First-principles data

CaLaI5 [Cmcm] was studied in r²SCAN+rVV10, where its density equals 4.72 g/cm^3, its E$_{hull}$ (compound itself excluded from the hull) equals 32 meV/atom and its E$_{coh}$ per atom equals 3.73 eV/atom. Tm$_{2}$NbCo$_{2}$ [Immm] was studied in r²SCAN, where its density equals 9.83 g/cm^3, its E$_{hull}$ (compound itself excluded from the hull) equals 59 meV/atom and its electronic DOS g(E$_{F}$) equals 0.62 per eV per atom. GaGeO$_{3}$ [P$\bar{3}$1m] was studied in r²SCAN, where its density equals 5.08 g/cm^3, its E$_{hull}$ (compound itself excluded from the hull) equals 44 meV/atom and its E$_{coh}$ per atom equals 4.87 eV/atom. Within r²SCAN, KCaAl$_{2}$F$_{9}$ [C222$_{1}$] is found to have a density of 3.07 g/cm^3, an E$_{hull}$ (compound itself excluded from the hull) of -7 meV/atom and an E$_{coh}$ per atom of 5.25 eV/atom.